Simulation summary

1. CoCu<sub>2</sub>GaSe<sub>4</sub> (No. 42), parallel spins: PBEsol density of states within about 0.4 eV of the Fermi level 0.535 states/eV per atom, spin polarisation near the Fermi level -6.71 %, largest spin moment on one atom 1.804 μB
2. Sb3Ga3N5As (P3m1), at 2 GPa: r2SCAN+D3(BJ) density of states within about 0.4 eV of the Fermi level 0.211 states/eV per atom
3. CoGeNb (No. 62), using the MnCoGe cell parameters: r²SCAN density of states within about 0.4 eV of the Fermi level 0.591 states/eV per atom
4. CoNi<sub>2</sub>RhRu<sub>2</sub> (No. 8), pressurized to 8 GPa: r²SCAN density of states within about 0.4 eV of the Fermi level 1.143 states/eV per atom, spin polarisation near the Fermi level -8.87 %, largest spin moment on one atom 1.980 μB
5. HfPt<sub>2</sub>S<sub>8</sub>Sn (No. 10): revTPSS density of states within about 0.4 eV of the Fermi level 0.220 states/eV per atom
6. CoCuIrRh (No. 156), two-up, two-down spin sequence: r²SCAN density of states within about 0.4 eV of the Fermi level 1.165 states/eV per atom, largest spin moment on one atom 1.973 μB
7. Cu<sub>2</sub>FeGaO<sub>4</sub> (No. 187): BEEF-vdW density of states within about 0.4 eV of the Fermi level 0.383 states/eV per atom, spin polarisation near the Fermi level -20.36 %, largest spin moment on one atom 3.856 μB
8. Nb<sub>4</sub>O<sub>5</sub> (No. 137), ε<sub>biax</sub> = +2.4% in the (100) plane, all other strains zero: MGGAC density of states within about 0.4 eV of the Fermi level 0.318 states/eV per atom
9. Ga5Sb2AsTe3 (Pmm2): LDA density of states within about 0.4 eV of the Fermi level 0.070 states/eV per atom
10. Nb<sub>2</sub>Pt<sub>2</sub>Se<sub>5</sub>Te<sub>3</sub> (No. 156): optB88-vdW density of states within about 0.4 eV of the Fermi level 0.506 states/eV per atom
11. Ir<sub>3</sub>Ru<sub>3</sub>Ti<sub>2</sub> (No. 164): HSE06 density of states within about 0.4 eV of the Fermi level 0.615 states/eV per atom, shear modulus (Hill average) 131.4 GPa, Young's modulus (Hill average) 343.0 GPa, elastic constant C11 503.5 GPa, elastic constant C12 217.4 GPa, elastic constant C13 173.4 GPa
12. Au<sub>3</sub>Co<sub>2</sub>Fe<sub>2</sub>Ni<sub>5</sub> (No. 8): r²SCAN density of states within about 0.4 eV of the Fermi level 0.726 states/eV per atom, spin polarisation near the Fermi level -61.43 %, largest spin moment on one atom 3.223 μB
13. S<sub>2</sub>Se<sub>4</sub>TaTe<sub>2</sub>W<sub>3</sub> (No. 156), P3m1 ordering, 8% unlike pairs: mBEEF density of states within about 0.4 eV of the Fermi level 0.195 states/eV per atom
14. PdRhSc<sub>2</sub> (No. 123): PBEsol density of states within about 0.4 eV of the Fermi level 0.508 states/eV per atom
15. AuGa<sub>12</sub>PtSr<sub>2</sub> (No. 139), using the Sr<sub>2</sub>PtAuAl<sub>12</sub> cell parameters: PBEsol density of states within about 0.4 eV of the Fermi level 0.294 states/eV per atom
16. Au<sub>2</sub>Lu (No. 191): WC density of states within about 0.4 eV of the Fermi level 0.555 states/eV per atom
17. MnFeGa (Pnma): PBEsol density of states within about 0.4 eV of the Fermi level 0.683 states/eV per atom, spin polarisation near the Fermi level -0.42 %, shear modulus (Hill average) 74.36 GPa, Young's modulus (Hill average) 192.1 GPa, largest spin moment on one atom 2.838 μB, Poisson's ratio (Hill average) 0.292
18. Hf<sub>5</sub>Si<sub>3</sub> (No. 193), using the Ti<sub>5</sub>Si<sub>3</sub> cell parameters: HSE06 density of states within about 0.4 eV of the Fermi level 0.257 states/eV per atom
19. B<sub>3</sub>Cr<sub>5</sub> (No. 140): r²SCAN density of states within about 0.4 eV of the Fermi level 0.748 states/eV per atom
20. SnAl2GeP4 (Fmm2): LDA density of states within about 0.4 eV of the Fermi level 0.196 states/eV per atom
21. Al13C2 (R-3m): r²SCAN density of states within about 0.4 eV of the Fermi level 0.321 states/eV per atom, shear modulus (Hill average) 25.97 GPa, Young's modulus (Hill average) 69.57 GPa, elastic constant C11 103.2 GPa, elastic constant C12 51.00 GPa, elastic constant C13 53.63 GPa
22. Fe<sub>2</sub>O<sub>9</sub>Sr<sub>3</sub>Ti (No. 123), uniaxial [110] strain of -1.6%: r²SCAN density of states within about 0.4 eV of the Fermi level 0.107 states/eV per atom, spin polarisation near the Fermi level 22.57 %, largest spin moment on one atom 3.398 μB, energy relative to the unstrained cell 2.761 meV/atom, uniaxial stress, positive in tension -4.572 GPa
23. AlZn<sub>2</sub> (No. 71): r²SCAN density of states within about 0.4 eV of the Fermi level 0.306 states/eV per atom
24. As<sub>4</sub>La<sub>2</sub>MnPt<sub>3</sub> (No. 115), spin-unpolarized: PBEsol density of states within about 0.4 eV of the Fermi level 0.655 states/eV per atom, energy relative to the ferromagnetic start 454.6 meV per Mn atom